Calculated properties

| Crystal | Symmetry | System | Theory | Remark | Result |
|---|---|---|---|---|---|
| Cl3 Cu1 Na2 | I4/mmm | - | DFT-PBEsol | - | shear modulus (Hill average) 15.07 GPa; Young's modulus (Hill average) 39.17 GPa; elastic constant C11 43.20 GPa; elastic constant C12 21.89 GPa; elastic constant C13 24.26 GPa |
| Hf3NbO8 | P-4m2 | -1.5% biaxial strain in the (001) plane | DFT (r2SCAN) | doubtful: the average over energy may be far from the value at the Fermi level itself, and can even change the other way | density of states within about 0.4 eV of the Fermi level 0.306 states/eV per atom |
| C2 Mo1 N2 Nb3 | P3m1 | - | hybrid DFT (HSE06) | - | density of states within about 0.2 eV of the Fermi level 0.187 states/eV per atom |
| Cs1 Na2 P1 | Fm-3m | - | OFR2 | - | volume 26 Å³/atom |